Calculated properties

## Ti2Mn2VFeAl2 (P-4m2)
optB86b-vdW results
remark: doubtful
magnetic moment: 0.7 μ_B/atom

## 1T-titanium(IV) sulfide, ε_[0001] = +2%, uniaxial
GFN1-xTB (tight binding) results
remark: doubtful: it relaxed to a cell whose proportions differ from the given one's by over 8%
computed energy band gap: 0.0 eV
observed: unstrained TiS2 (1T, P-3m1): band gap = 0.17 eV

## Mg2SiSe4 (Fd-3m)
GGA-PBEsol results
remark: without LO-TO splitting
highest-frequency Γ mode without LO–TO splitting: 387 1/cm

## ordered Zn0.8Hg0.2S0.4Te0.6 (Cm)
WC results
remark: doubtful: it includes the strain energy of another functional's geometry
formation energy per atom: -0.4 eV/atom

## YPdSi (P6_3/mmc)
PET-OMat-S (machine-learned potential) results
remark: without LO-TO splitting
highest-frequency Γ mode without LO–TO splitting: 307 1/cm

## TaWN2 (P-6m2)
optB88-vdW results
remark: without LO-TO splitting
highest-frequency Γ mode without LO–TO splitting: 543 1/cm

## ordered Cs0.5Rb0.5CuF3 (I422), at 6 gigapascals
HSE06 hybrid DFT results
computed energy band gap: 0.0 eV

## rock-salt LaSb (Fm-3m)
GGA-PBEsol results
theoretical density: 6.443 g/cm^3
mean nearest-neighbour distance: 3.227 Å
unit-cell edge length a: 6.453 Å
min. NN distance for La: 3.227 Å
observed: a = 6.49 Å (rock salt)